Sb3AsTe6 (Cm) by r2SCAN+D4 with independent particles and HSE06's gap, where absorption reaches 1 per μm => photon energy at which absorption reaches 1 per μm 0.62 eV
BaBi2O6 (P-31m), gap: HSE06, wavelength: 589, thickness: 500 by r2SCAN with independent particles and HSE06's gap, where absorption reaches 1 per μm (remark: 0.50 eV above the gap) => photon energy at which absorption reaches 1 per μm 3.46 eV